SevenNet-0 (machine-learned potential) predicts that KBiHf2O6 (potassium bismuth hafnium oxide) (space group No. 25) (+3% uniaxial strain along [010]) has an average volume per atom of 14.6 Å^3/atom.
PET-MAD-S 1.6+D3(BJ) (machine-learned potential) gives Zn2SeTe (space group P-4m2) (+2% uniaxial strain along [110]) an average volume per atom of 25.2 Å^3/atom.